DFT results

orthorhombic ZnCr₂O(PO₄)₂ (space group Pnma, #62) | r2SCAN+U | theoretical lowest direct bandgap 2.35 eV
monoclinic V₃O(PO₄)₃ (space group P2₁/m, #11) | HSE06 | theoretical lowest direct bandgap 1.79 eV
monoclinic LiSrLuS₃ (space group C2/m, #12) | r²SCAN | theoretical lowest direct bandgap 2.30 eV
monoclinic C₁₃H₁₅Cl₄NO₄ (space group P2₁, #4) | HSE06 | theoretical lowest direct bandgap 4.65 eV | bandgap calculated with spin–orbit coupling (SOC) 4.61 eV